Simulation summary

With r2SCAN meta-GGA, we obtain for WVTiC₃ (space group P6̄) a net moment of 0.37 μB/atom. With HSE12, we obtain for BaSrAg₄S₄ (space group C2/m) a volume of 23.4 Å³/atom. With DFT-LDA, we obtain for HgPtCl₆ (space group C2/m) (+3% uniaxial strain parallel to [001]) a volume of 23.1 Å³/atom. With GGA-PBEsol, we obtain for AuInSSe (space group I2₁2₁2₁) an energy of formation of -0.27 eV/atom. Calculations on Cu2NiIn (space group P4/mmm) with GGA-PBEsol yield a density of states within about 0.2 eV of the Fermi level of 0.485 states/eV per atom, a mean Fermi velocity of 5.883 10⁵ m/s, a shear modulus (Hill average) of 51.28 GPa, a Young's modulus (Hill average) of 138.0 GPa, an elastic constant C11 of 186.5 GPa and an elastic constant C12 of 144.0 GPa. Calculations on Mg₂SiO₄ (space group P3̄m1) (+3.6% strain along the [112̄0] axis, no transverse cell relaxation) with r2SCAN meta-GGA yield a lowest optical phonon at the zone centre (negative if imaginary) of 149.4 cm⁻¹, a mean electronic relative permittivity of 2.700 and a long-wavelength refractive index (mean over directions) of 1.643. When unstrained Mg2SiO4 (forsterite) is measured, the refractive index is 1.67 (at 589 nm, single value for birefringent crystal). With WC, we obtain for SrAgSi (space group P6₃/mmc) a volume of 24.5 Å³/atom. Calculations on La2GaFeO6 (space group R-3) with DFT-LDA (remark: not the ground state; doubtful: it includes the strain energy of another functional's geometry) yield an energy of formation of -2.81 eV/atom.